DFT results

Q: What does optB88-vdW//rev-vdW-DF2 give for CH3 adsorbed on Si-terminated NbSi2(10-12) precovered with 16.9 Nb per nm² (1.53 nm² of surface per periodic cell) (remark: the same calculation in rev-vdW-DF2 missed its lab check on clean surfaces; the surface itself rearranges; the layer rearranges into a lower form than its reference; an adsorbed state may be short-lived; the layer is metastable)?
A: The adsorption energy E_ads (negative = bound) is -2.68 eV and the adsorption energy relative to that on the clean surface (positive = destabilized) is -0.20 eV.

Task: estimate the HSE06-D3//r²SCAN+rVV10 result for RuCp2 adsorbed on α-cristobalite SiO2(101) with 4.9 NH2 per nm² (coverage 0.61 per nm², intact) (remark: not checked against measurements; the surface is metastable, as it has a lower form).
Answer: adsorption energy (negative if bound) -0.82 eV